Crystal & Case & Theory & Remark & Result \\
\hline
decomposition of adsorbed COOH to adsorbed CO and adsorbed OH on the Ru(0001) surface & - & optB88-vdW//rev-vdW-DF2 & not checked against measurements & reaction energy for separately adsorbed reactants and products -0.85 eV \\
a-Si₃N₄ surface bearing 4.3 NH₂ groups and 4.3 NH groups per nm² & reaction N-H* + SiMe2(C2H4CF3)(NMe2) → N-SiMe2(C2H4CF3)* + HNMe2 (SiMe2(C2H4CF3)(NMe2) = (dimethylamino)dimethyl(3,3,3-trifluoropropyl)silane), 1.16 nm² supercell & ωB97M-V//r²SCAN+rVV10 & not checked against measurements; its edge-sharing tetrahedra may be unusually reactive; one patch of a glass that a learned potential made; the slab has a lower form & energy of the adsorbed products relative to the separated reactants -1.10 eV; reaction energy to the fully separated products, referenced to the separated reactants -0.64 eV; energy required to desorb the gaseous product 0.46 eV \\
decomposition of adsorbed Al(CH₂CHCH₂)(C₂H₅)₂ to adsorbed Al(CH₂CHCH₂)(C₂H₅) and adsorbed C₂H₅ on Al/Ni-terminated NiAl(110) & - & r²SCAN+rVV10//rev-vdW-DF2 & this method puts whole depositions too far uphill & reaction energy for separately adsorbed reactants and products 0.24 eV \\
silicon (100) surface, 2×1 dimer reconstruction, with one hydrogen atom on each dimer atom & reaction Si-H* + SiH2I2 → Si-I* + SiH3I, 1.18 nm² supercell & HSE06-D3(BJ)//r²SCAN+rVV10 & not checked against measurements & energy of the adsorbed products relative to the separated reactants -0.76 eV; reaction energy to the fully separated products, referenced to the separated reactants -0.37 eV; energy required to desorb the gaseous product 0.39 eV \\
decomposition of adsorbed CH₂CCHCCH to adsorbed CH₂CCHC and adsorbed CH on Ni/Si-terminated NiSi(111) & - & rev-vdW-DF2 & not checked against measurements & reaction energy for separately adsorbed reactants and products 0.50 eV \\
the reaction MoO(NH)* → MoON* + H* on Mo/N-terminated β-Mo2N(001) & - & RPBE//rev-vdW-DF2 & this method puts whole depositions too far uphill & reaction energy for separately adsorbed reactants and products 0.75 eV \\
reaction H2* + O* → OH* + H* on Si-terminated hexagonal MoSi2(10-11) & - & rev-vdW-DF2 & not checked against measurements & reaction energy for separately adsorbed reactants and products -0.52 eV \\
dissociation of adsorbed Al(CH₃)Br into adsorbed Al(CH₃) and Br on W(110) & - & RPBE//rev-vdW-DF2 & this method puts whole depositions too far uphill; a bond is so stretched that an adsorbate may be little more than its pieces & reaction energy for separately adsorbed reactants and products -0.40 eV \\
reaction MoCp(CO)2(NO)* → MoCp(CO)(NO)* + CO* on Mo(111) & - & r²SCAN+rVV10//rev-vdW-DF2 & this method puts whole depositions too far uphill & reaction energy for separately adsorbed reactants and products -0.21 eV \\
monolayer WSe2 & etch step F2(g) → 2 F (together on 1 Se) (F2 breaking its F-F bond), 1.51 nm² surface cell & rev-vdW-DF2//r²SCAN+rVV10 & not checked against measurements & reaction energy from the separated reactants to the product -1.98 eV \\
amorphous Si₂N₂O functionalized with NH₂ at 1.7/nm², OH at 3.4/nm² and NH at 3.4/nm² & reaction N-H* + GeCl4 → N-GeCl3* + HCl, 1.18 nm² supercell & rev-vdW-DF2//r²SCAN+rVV10 & not checked against measurements; its edge-sharing tetrahedra may be unusually reactive; one patch of a glass that a learned potential made; the slab has a lower form & energy of the adsorbed products relative to the separated reactants -0.28 eV; reaction energy to the fully separated products, referenced to the separated reactants 0.11 eV; energy required to desorb the gaseous product 0.39 eV \\
reaction Rh(Me-amd)(CO)2* + H* → Rh(CO)2* + HMe-amd* on Al/Rh-terminated RhAl(110) & HMe-amd: N,N'-dimethylacetamidine, Me-amd: N,N'-dimethylacetamidinate & r²SCAN+rVV10//rev-vdW-DF2 & this method puts whole depositions too far uphill & reaction energy for separately adsorbed reactants and products -0.18 eV \\